{"compound": "MnFeSn₄", "space_group": "I4/mcm", "method": "r2SCAN+SOC", "MCA constant [MJ/m³]": 0.45, "magnetocrystalline energy [meV per magnetic atom]": 0.17}
{"compound": "MgCo₄As₂", "space_group": "P4₂/mnm", "method": "r2SCAN+SOC", "MCA constant [MJ/m³]": 0.21, "magnetocrystalline energy [meV per magnetic atom]": 0.031, "magnetocrystalline anisotropy field μ₀H_A [T]": 0.86, "hardness parameter κ": 0.83, "theoretical maximum energy product [kJ/m³]": 76}
{"compound": "Eu₂(CN₂)Cl₂", "space_group": "C2/m", "method": "r2SCAN+SOC", "MCA constant [MJ/m³]": 0.23, "magnetocrystalline energy [meV per magnetic atom]": 0.10}
{"compound": "Co₃B", "space_group": "Pnma", "method": "r2SCAN+SOC", "MCA constant [MJ/m³]": 1.14, "magnetocrystalline energy [meV per magnetic atom]": 0.087, "magnetocrystalline anisotropy field μ₀H_A [T]": 2.1, "hardness parameter κ": 0.89, "theoretical maximum energy product [kJ/m³]": 355}
{"compound": "ZrNb₂Mn₉", "space_group": "R3̄m", "method": "r2SCAN+SOC", "MCA constant [MJ/m³]": 0.53, "magnetocrystalline energy [meV per magnetic atom]": 0.066}
{"compound": "Ta₃Fe₂", "space_group": "P4/mmm", "method": "r2SCAN+SOC", "MCA constant [MJ/m³]": -0.014, "magnetocrystalline energy [meV per magnetic atom]": -0.0033}
{"compound": "Mg₂FePt₉", "space_group": "P4/mmm", "method": "r2SCAN+SOC", "MCA constant [MJ/m³]": -0.11, "magnetocrystalline energy [meV per magnetic atom]": -0.12}
{"compound": "ScFeB₂", "space_group": "Pnma", "method": "r2SCAN+SOC", "MCA constant [MJ/m³]": 0.088, "magnetocrystalline energy [meV per magnetic atom]": 0.022, "magnetocrystalline anisotropy field μ₀H_A [T]": 0.72, "hardness parameter κ": 1.09, "theoretical maximum energy product [kJ/m³]": 19}
{"compound": "ScMg₂Co", "space_group": "P4mm", "method": "r2SCAN+SOC", "MCA constant [MJ/m³]": -0.13, "magnetocrystalline energy [meV per magnetic atom]": -0.061}
{"compound": "Hf₃MoFe₈", "space_group": "R3m", "method": "r2SCAN+SOC", "MCA constant [MJ/m³]": -0.47, "magnetocrystalline energy [meV per magnetic atom]": -0.062}
{"compound": "Ti4Mn3Rh", "space_group": "Pmmm", "method": "r2SCAN+SOC", "MCA constant [MJ/m³]": 0.15, "magnetocrystalline energy [meV per magnetic atom]": 0.034}
{"compound": "V2Rh3Pt3", "space_group": "Pm", "method": "r2SCAN+SOC", "MCA constant [MJ/m³]": 0.42, "magnetocrystalline energy [meV per magnetic atom]": 0.073}
{"compound": "Y2Mg3Fe2", "space_group": "Cmmm", "method": "r2SCAN+SOC", "MCA constant [MJ/m³]": 0.24, "magnetocrystalline energy [meV per magnetic atom]": 0.12}
{"compound": "Rh₅Pd₂Pt₅", "space_group": "C2/m", "method": "r2SCAN+SOC", "MCA constant [MJ/m³]": 4.26, "magnetocrystalline energy [meV per magnetic atom]": 0.94, "magnetocrystalline anisotropy field μ₀H_A [T]": 23, "hardness parameter κ": 4.94, "theoretical maximum energy product [kJ/m³]": 44}
{"compound": "FePd₃", "space_group": "Imm2", "method": "r2SCAN+SOC", "MCA constant [MJ/m³]": 0.33, "magnetocrystalline anisotropy field μ₀H_A [T]": 0.97}
{"compound": "ZrV₄Ru₅", "space_group": "P4/mmm", "method": "r2SCAN+SOC", "MCA constant [MJ/m³]": 0.044, "magnetocrystalline energy [meV per magnetic atom]": 0.019}